Computed values

* Y2Pt5Cu5 (Pmmm), neutral Y-on-Pt antisite (next to 4 Cu, 5 Pt and 3 Y), 24-atom cell, from the pure elements: HSE (remark: doubtful: it includes the strain energy of another functional's geometry) formation energy 0.92 eV
* Fe8Al (I4/mmm), neutral O interstitial, 27-atom cell, Al-rich: r²SCAN formation energy -1.42 eV